Simulation summary

crystal	case	theory	remark	onset of the O K-edge absorption (where the cross-section reaches 0.25 Mb) [eV]	centroid of the O K-edge absorption (over 528 to 548 eV) [eV]	peak energy of the O K-edge absorption (the only peak) [eV]
amorphous InGaZnO4	O atom (of a hydroxyl; neighbours Ga at 1.93 Å (which has 4 O), Ga at 1.95 Å (5 O); H at 0.978 Å; 0.98 Å from the defect) at interstitial H (charge +1; as a hydroxyl; nearest metals Ga at 2.4 Å, Ga at 2.5 Å, Zn at 2.7 Å, Ga at 3.0 Å and Ga at 3.1 Å), 1 eV broadening, energy scale calibrated to ZnO's measured peak	r2SCAN with half a core hole	such values missed their lab check; a learned potential made the glass	534.73	539.99	538.9